Computed values

| crystal | symmetry | method | shortest distance from H to its first shell of neighbours [Å] | longest distance from H to its first shell of neighbours [Å] |
|---|---|---|---|---|
| C4H4N8 | No. 14 | HSE06+D3 | 1.074 | 1.077 |
| C18H8N4O2 | No. 12 | r²SCAN+D3(BJ) | 1.082 | 1.085 |